DFT results

Formula, System, Method, r(H–F) for the bond made in the reaction [Å], Mayer bond order of the H–F bond formed in the reaction
the product complex of the gas-phase protolysis PtF6 + (CH3)3CNH2 → Pt((CH3)3CNH)F5 + HF, triplet, ωB97X-D3(BJ), 0.95, 0.89
transition state for the gas-phase protolysis reaction PtF6 + HCl → PtClF5 + HF, "triplet path, step 2 of 2", ωB97X-D3(BJ), 0.94, 0.90